Simulation summary

Calculations on a defect pair of a tantalum dopant on a hafnium site and a zirconium dopant on a hafnium site in monoclinic hafnium dioxide (charge 0, spin 1/2, about C1 symmetry, nucleus: Hf with 7 O at 2.04 to 2.26 Å, 3.29 Å from the atom with the most spin) with HSE06 (remark: hardly checked against measurements for such a metal; the isotropic part lacks core polarization) yield an isotropic ¹⁷⁷Hf hyperfine coupling a of 7.29 MHz and an axial ¹⁷⁷Hf hyperfine coupling b (A∥ = a + 2b) of 0.27 MHz.